Simulation summary

1. ScHf$_2$N$_3$ [Immm], (001) slab: PBEsol surface formation energy 1.7 J/m²
2. thallium indium disulfide [R$\bar{3}$m], (0001) slab: r²SCAN surface formation energy 0.2 J/m²